First-principles data

shorted metal-ferroelectric-metal structure of Pca2_1 Hf0.5Zr0.5O2(001) with Mo(110) as top and bottom electrodes, bcc molybdenum constrained to the film's in-plane cell, ordered alloy 8 cationic layers thick, one domain, sharp interfaces, 1/2 surplus hydrogen per outer-layer cation on the top-electrode side, polarization defined against cubic fluorite and pointing away from that side; LDA on r2SCAN+rVV10 geometries (remark: not checked against measurements; includes any change in the interface's reconstruction); energy change from the stoichiometric interface (relative to H2 at 0 K, uncorrected) -0.65 eV per H added